Simulation summary

Within LDA, a (101)-oriented θ-Al2Cu surface [#140] (5.6 Å film) is found to have a work function of 4.6 eV. The (110) surface of WTiO4 [I41md] (11.9 Å film) was studied in LDA, where its work function equals 5.1 eV. a (100)-oriented Zr2PtGe2 surface [#127] (9.8 Å film) was studied in BEEF-vdW, where its work function equals 3.8 eV. a (10-10)-oriented CaMgAu2 surface [#166] (9.4 Å film) was studied in PBEsol, where its work function equals 3.3 eV.